orthorhombic CdGeSe$_2$ (space group Pnma); r2SCAN; calculated smallest direct gap: 1.89 eV
rhombohedral Ti$_3$Si$_2$N$_6$ (space group R-3m); r2SCAN; bulk modulus B: 116 GPa
tetragonal ThAl$_4$C$_4$ (space group P4/n); r2SCAN; cell volume per atom: 12.5 Å³ per atom
Ta2WB2 (space group P4/mbm); r2SCAN; ρ: 15.49 g/cc; energy above the convex hull of competing phases: -24 meV atom⁻¹; cohesion energy: 7.98 eV/atom; density of states at the Fermi level: 0.19 per eV per atom
monoclinic Cu$_2$Nb$_3$O$_{10}$ (space group P2$_1$/c); r2SCAN; modulus of rigidity (G): 72 GPa; Young's modulus: 191 GPa
triclinic La$_2$YMgSiN$_5$ (space group P-1); HSE06; calculated smallest direct gap: 1.91 eV; calculated SOC-corrected band gap: 1.16 eV
β-thallium indium disulfide; r2SCAN+rVV10; modulus of rigidity (G): 10 GPa; Young's modulus: 26 GPa
rhombohedral Co$_5$Ga$_4$Ge (space group R-3m), (11-20)-oriented surface; PET-MAD, on structures that it relaxed and DFT didn't (remark: on (11−20), next to Co); dissociation barrier of adsorbed H$_2$ (MLIP, on MLIP-relaxed structures): 0.04 eV; transition-state energy for H$_2$ dissociation (MLIP energies and geometries): -0.30 eV; dissociative adsorption energy of H$_2$ with fragments on neighboring sites, relaxed and evaluated with a machine-learned potential: -0.75 eV